{"compound": "InGaZnO4", "space_group": "P2/m", "system": "Al on Zn's site next to interstitial O, Ga and Zn ordered in rows, charge +1, on the O site with 2 Ga at 1.89 to 1.90 Å and 2 Zn at 1.99 to 2.34 Å, atom: Ga with 4 O at 1.83 to 1.87 Å, 1.9 Å from the defect", "method": "r²SCAN ΔSCF", "remark": "such values missed their lab check, which had only other elements", "core-level Ga 2p binding-energy shift (relative to the perfect crystal) [eV]": 0.64, "initial-state part of the Ga 2p shift (relative to the perfect crystal) [eV]": 0.66, "final-state (screening) part of the Ga 2p shift (relative to the perfect crystal) [eV]": -0.02}